First-principles data

Ru [P63/mmc], adsorbed atomic P on the (0001) surface, unreconstructed, with the B step (close-packed, with a triangular microfacet), on the vicinal (01-19) surface with terraces 10.5 Å wide on average, between A and B steps in turn, one P per 8.1 Å of step / RPBE on rescaled PBEsol geometries (remark: the same calculation in r2SCAN+rVV10 missed its lab check) / binding energy to the step (from its best terrace site to its best step site, positive if it gathers at steps): 0.30 eV / change in the step energy per length (on moving the P from the terrace to the step): -37 meV/Å / log10 of the ratio of its best step site's occupancy to its best terrace site's (dilute Boltzmann estimate at 25 °C): 5.2 / log10 of the ratio of its best step site's occupancy to its best terrace site's (dilute Boltzmann estimate at 200 °C): 3.2 / log10 of the ratio of its best step site's occupancy to its best terrace site's (dilute Boltzmann estimate at 400 °C): 2.3
Cu [Fm-3m], solute Au on the (100) surface, unreconstructed, with the step along [011], on the vicinal (9 -1 1) surface with terraces 11.4 Å wide, one Au per 7.6 Å of step / PBEsol (remark: the same calculation in r2SCAN+rVV10 missed its lab check; the binding is too near zero to tell its sign) / binding energy to the step (from its best terrace site to its best step site, positive if it gathers at steps): 0.03 eV / change in the step energy per length (on moving the Au from the terrace to the step): -4 meV/Å / log10 of the ratio of its best step site's occupancy to its best terrace site's (dilute Boltzmann estimate at 25 °C): 0.6 / log10 of the ratio of its best step site's occupancy to its best terrace site's (dilute Boltzmann estimate at 200 °C): 0.4 / log10 of the ratio of its best step site's occupancy to its best terrace site's (dilute Boltzmann estimate at 400 °C): 0.3
Ir (iridium) [Fm-3m], silicon as a solute on the (111) face, close-packed B step (triangular riser) of the non-reconstructed (332) vicinal face, 12.5 Å terrace width, Si line density 1 per 8.1 Å of step / PBEsol (remark: the same calculation in r2SCAN+rVV10 missed its lab check) / binding energy to the step (from its best terrace site to its best step site, positive if it gathers at steps): 0.82 eV / change in the step energy per length (on moving the Si from the terrace to the step): -101 meV/Å / log10 of the ratio of its best step site's occupancy to its best terrace site's (dilute Boltzmann estimate at 25 °C): 13.9 / log10 of the ratio of its best step site's occupancy to its best terrace site's (dilute Boltzmann estimate at 200 °C): 8.8 / log10 of the ratio of its best step site's occupancy to its best terrace site's (dilute Boltzmann estimate at 400 °C): 6.2
TiN (titanium(III) nitride) [Fm-3m], N adatom on the (100) surface, unreconstructed vicinal (501) surface, steps along [010], terrace width 10.5 Å, one N atom per 8.4 Å of step length / RPBE on rescaled PBEsol geometries (remark: the same calculation in r2SCAN+rVV10 missed its lab check; a single point with large forces left, so relaxing it would change the energy) / binding energy to the step (from its best terrace site to its best step site, positive if it gathers at steps): 1.81 eV / change in the step energy per length (on moving the N from the terrace to the step): -212 meV/Å / log10 of the ratio of its best step site's occupancy to its best terrace site's (dilute Boltzmann estimate at 25 °C): 30.6 / log10 of the ratio of its best step site's occupancy to its best terrace site's (dilute Boltzmann estimate at 200 °C): 19.3 / log10 of the ratio of its best step site's occupancy to its best terrace site's (dilute Boltzmann estimate at 400 °C): 13.6